Calculated properties

Compound	Space group	System	Functional	Remark	Result
rhenium diboride (ReB$_{2}$)	No. 166	biaxially strained by +1.6% in the (10$\bar{1}$0) plane	PET-OMAD-S (machine-learned potential)	-	energy relative to the unstrained cell 8.505 meV/atom; mean in-plane stress, positive in tension 9.637 GPa
boron nitride (BN)	No. 216	+2.25% [110]/[001] shear strain	LDA	-	energy relative to the unstrained cell 4.312 meV/atom; shear stress 10.68 GPa
PbSn$_{2}$Si	No. 187	[0001] axis strained by -3%, remaining dimensions unchanged	PBEsol	-	energy relative to the unstrained cell 8.172 meV/atom; uniaxial stress, positive in tension -2.841 GPa
zinc oxide (ZnO)	No. 156	biaxially strained by +2.4% in the (0001) plane	r2SCAN	-	energy relative to the unstrained cell 10.12 meV/atom; mean in-plane stress, positive in tension 5.661 GPa
magnetite (ferroferric oxide)	No. 227	uniaxially strained by +1.5% along [001]	SevenNet-0 (machine-learned potential)	-	energy relative to the unstrained cell 0.638 meV/atom; uniaxial stress, positive in tension 1.265 GPa
PdPtFeTa	No. 119	biaxially strained by +1% in the (001) plane	EAM (force field)	doubtful: it relaxed to a cell whose proportions differ from the given one's by over 8%	energy relative to the unstrained cell 0.785 meV/atom; mean in-plane stress, positive in tension 0.824 GPa
In$_{6}$Ir	No. 123	biaxially strained by +3% in the (110) plane	PET-MAD-S 1.6 (machine-learned potential)	-	energy relative to the unstrained cell 8.472 meV/atom; mean in-plane stress, positive in tension 1.722 GPa
HfSeH$_{2}$	No. 31	[100] axis strained by +2%, remaining dimensions unchanged	r2SCAN+SOC	-	energy relative to the unstrained cell 3.390 meV/atom; uniaxial stress, positive in tension 4.438 GPa